Calculated properties

Mg2Te3Zn (space group Cc), neutral Zn vacancy (V_Zn), Zn-rich chemical potentials | r²SCAN | defect formation energy: 3.3 eV
GaGeHf (space group Cmcm) | r²SCAN+rVV10 | E_form: -0.5 eV per atom
FeIr2Th (space group P4/mmm), (210) surface | r²SCAN | E_surf: 1.4 J/m²
Si4Th5 (space group P41212), (102) surface | r²SCAN | work function φ: 3.4 eV
Er2In3Mg3 (space group Pmmm) | r²SCAN+rVV10 | E_form: -0.4 eV per atom
Al2CuTb (space group Cmcm) | r²SCAN | E_form: -0.5 eV per atom
A15 GaMo3 | r²SCAN | modulus of rigidity (G): 127 GPa | tensile modulus: 326 GPa
ordered Ta0.125Nb0.875 (space group I4/mmm), (101) surface | r²SCAN | E_surf: 2.5 J/m²
Sb2Te3 (space group P-3m1) | r²SCAN+D4 | E_form: -0.1 eV per atom; vs lab value: Sb2Te3 (rhombohedral, R-3m): formation enthalpy = -56.5 kJ/mol (298 K)
LiBa3Ir2O9 (space group P63/mmc) | PBEsol | E_form: -1.9 eV per atom
Nb6InAl (space group Pm-3), (210) surface | r²SCAN | E_surf: 2.0 J/m²
Mo4N3 (space group Imm2), isolated Zr solute atom | r²SCAN | enthalpy of dissolution per Zr atom: -1.72 eV | enthalpy of solution of Zr at saturation: 1.23 eV | Zr solute misfit volume ΔV: 4.7 Å3
Al3BaNi2 (space group Cmcm) | r²SCAN | net spin moment: 0.0 μB/atom
Ba24Mo7O48Zr (space group P1) | r²SCAN (remark: the magnetic order is undecided) | net spin moment: 0.0 μB/atom
GaNb5Sn2 (space group I4/mcm), (101) surface | r²SCAN | work function φ: 4.1 eV
Ag4BaTe3 (space group P4/mmm) | r²SCAN+rVV10 | modulus of rigidity (G): 13 GPa | tensile modulus: 37 GPa